Calculated properties

Crystal, Symmetry, Case, Theory, Remark, Result
MnP-type PtSi, -, "germanium substitutional on silicon (Ge(Si)), 25% Ge", DFT (PBE), -, density of states within about 0.4 eV of the Fermi energy 0.260 states/eV per atom
Hf2Mo2C3, R3m, "neutral molybdenum vacancy (V(Mo)) (6-fold site), 28-atom cell", DFT (PBEsol), -, density of states within about 0.4 eV of the Fermi energy 0.478 states/eV per atom
GeGa2Sb2Te7, P3m1, -, rVV10, -, density of states within about 0.4 eV of the Fermi energy 0.439 states/eV per atom
Zr3CN2, P-3m1, -, DFT (PBE), -, density of states within about 0.4 eV of the Fermi energy 0.299 states/eV per atom
Sn4S4SeTe3, Cm, "neutral Se-on-Sn antisite (next to 4 S, 1 Se and 1 Te), 24-atom cell", DFT (PBEsol), -, density of states within about 0.4 eV of the Fermi energy 0.219 states/eV per atom
PdNi2Si6, Fmmm, -, LAK, -, density of states within about 0.4 eV of the Fermi energy 0.274 states/eV per atom
Li3Ag, P6_3/mmc, "palladium substitutional on silver (Pd(Ag)), 25% Pd", DFT (LDA), -, density of states within about 0.4 eV of the Fermi energy 0.343 states/eV per atom
NbW2S6, -, "chlorine substitutional on sulfur (Cl(S)) (next to 1 Nb and 2 W) in a sheet, 1 in 30", GFN1-xTB (tight binding), -, density of states within about 0.4 eV of the Fermi energy 0.493 states/eV per atom
Nb2Se3, P-1, -, DFT (r2SCAN), -, density of states within about 0.4 eV of the Fermi energy 0.448 states/eV per atom
ZrTaC2, P4/mmm, -, DFT (PBE), -, density of states within about 0.4 eV of the Fermi energy 0.262 states/eV per atom
Hf4ZrN5, I4/m, "neutral nitrogen vacancy (V(N)) (next to 5 Hf and 1 Zr), 30-atom cell", DFT (PBEsol), -, density of states within about 0.4 eV of the Fermi energy 0.317 states/eV per atom
Mo3NbS8, P-6m2, "phosphorus substitutional on sulfur (P(S)) (site 4 of 4), 12.5% P", GFN1-xTB (tight binding), -, density of states within about 0.4 eV of the Fermi energy 0.547 states/eV per atom
rock-salt HfC, Fm-3m, -, r2SCAN+rVV10, -, density of states within about 0.4 eV of the Fermi energy 0.122 states/eV per atom
Hf5CN4, R-3m, -, DFT (PBE), -, density of states within about 0.4 eV of the Fermi energy 0.277 states/eV per atom
FePd4, R-3m, "chromium substitutional on iron (Cr(Fe)), 25% Cr", AM05, -, density of states within about 0.4 eV of the Fermi energy 1.330 states/eV per atom; degree of spin polarisation around E_F -1.87 %; total magnetization of the cell 13.06 μ_B; maximum local spin moment 2.993 μ_B
WReO6, P4/mmm, "V substituting for W, 1 in 4", DFT (PBEsol), -, density of states within about 0.4 eV of the Fermi energy 0.147 states/eV per atom
SnSi4C3Ge2, Cm, -, AM05, -, density of states within about 0.4 eV of the Fermi energy 0.165 states/eV per atom
Si2CGe, P3m1, "B substituting for C (site 2 of 2), 1 in 8", DFT (PBEsol), -, density of states within about 0.4 eV of the Fermi energy 0.149 states/eV per atom
TaSiC2, P3m1, "neutral tantalum vacancy (V(Ta)), 36-atom cell", DFT (PBEsol), -, density of states within about 0.4 eV of the Fermi energy 0.259 states/eV per atom
Zr4MnAl7, Amm2, -, DFT (LDA), -, density of states within about 0.4 eV of the Fermi energy 0.736 states/eV per atom; degree of spin polarisation around E_F -0.01 %; maximum local spin moment 2.115 μ_B
NbWSSe3, P3m1, -, vdW-DF2, doubtful, density of states within about 0.4 eV of the Fermi energy 0.412 states/eV per atom
Nb, Im-3m, "substitutional lithium atom (Li(Nb)), 1 in 32", DFT (LDA), doubtful, density of states within about 0.4 eV of the Fermi energy 1.220 states/eV per atom
BaTiTe3, P63/mmc, -, DFT (r2SCAN), -, density of states within about 0.4 eV of the Fermi energy 0.385 states/eV per atom
WC-type NbN, -, "carbon substitutional on nitrogen (C(N)), under -0.5% of biaxial strain in the (0001) plane, 1 in 27", DFT (r2SCAN), -, density of states within about 0.4 eV of the Fermi energy 0.142 states/eV per atom
W2Mo2Se3Te5, Pm, -, r2SCAN+D3(BJ), -, density of states within about 0.4 eV of the Fermi energy 0.245 states/eV per atom
ThRu2, I4_1/amd, "cobalt substitutional on ruthenium (Co(Ru)), under +1% of biaxial strain in the (001) plane, 1 in 16", DFT (r2SCAN), -, density of states within about 0.4 eV of the Fermi energy 0.991 states/eV per atom; degree of spin polarisation around E_F -7.29 %; total magnetization of the cell 5.564 μ_B; maximum local spin moment 1.688 μ_B
Nb2WMo, P2/m, "scandium substitutional on niobium (Sc(Nb)), 25% Sc", DFT (r2SCAN), -, density of states within about 0.4 eV of the Fermi energy 0.892 states/eV per atom
TaGe2, P3_212, "neutral hydrogen in an interstitial position (H(i)), 27-atom cell", DFT (LDA), -, density of states within about 0.4 eV of the Fermi energy 0.315 states/eV per atom
ThAu, Cmcm, "neutral gold self-interstitial (Au(i)), 24-atom cell", DFT (PBEsol), -, density of states within about 0.4 eV of the Fermi energy 0.894 states/eV per atom
Sr3CrN3, P6_3/m, -, DFT (LDA), -, density of states within about 0.4 eV of the Fermi energy 0.377 states/eV per atom
black As, -, "substitutional silicon atom (Si(As)), 1 in 24", DFT (r2SCAN), -, density of states within about 0.4 eV of the Fermi energy 0.142 states/eV per atom
WMoN2, P3m1, "manganese substitutional on molybdenum (Mn(Mo)) (site 2 of 2), 1 in 8", DFT (PBEsol), -, density of states within about 0.4 eV of the Fermi energy 0.395 states/eV per atom; degree of spin polarisation around E_F 2.65 %; total magnetization of the cell 2.477 μ_B; maximum local spin moment 2.774 μ_B